Computed values

Measurements on ZrAl3 (I4/mmm) find a Young's modulus of 196 GPa (tetragonal). At the r²SCAN level, D023 ZrAl₃ [I4/mmm] shows a shear modulus of 92 GPa and a Young's modulus of 215 GPa. At the r2SCAN+rVV10 level, In₂Se₅ [C2/m] shows a magnetic moment of 0.00 μB per atom. According to r2SCAN+rVV10, Hf6CO [P-31c] has a density of 13.03 g/cm³, an energy above competing phases of 44 meV/atom, a cohesive energy of 7.35 eV/atom and a states at Fermi level of 0.22 per eV per atom. At the r²SCAN level, the cobalt self-interstitial in Co₃Pt₅ [Cmmm] (remark: with the framework broken) shows a binding energy of one added Co atom of -2.40 eV. According to HSE06, Ba6Al2O8(O2) [I4/m] has a theoretical band gap of 3.82 eV. At the r²SCAN level, K₂P [R3̄m] shows a formation energy of -0.40 eV per atom. When MoO3 (rhombic, Pnma) is measured, the density is 4.7 g/cm³ and the cohesive energy is 5.5367 eV per atom (0 K). According to r2SCAN+rVV10, MoO3-II [P21/m] has a density of 4.84 g/cm³, an energy above competing phases of 24 meV/atom and a cohesive energy of 5.71 eV/atom. At the r²SCAN level, Nb₅W₃ [Cmmm] shows a formation energy of -0.02 eV per atom. At the r²SCAN level, Li₃ScO₃ [P3̄1m] shows a magnetic moment of 0.00 μB per atom. According to QSGW with the vertex, CuCdAlTe₃ [Cm] has a band gap by QSGW with the vertex of 1.72 eV and a least direct gap by QSGW with the vertex of 1.72 eV. According to r²SCAN, Ca₂In₂O₅ [Pnma] has a depth of the self-trapped hole's level of 0.80 eV and a hole self-trapping energy of 0.11 eV. According to the study of a defect (r2SCAN, against HSE06's band edges), an iron dopant on a silicon site in 2H-SiC [P6₃mc] has a defect's formation energy in mid-gap, under the growth that favours it of 3.10 eV.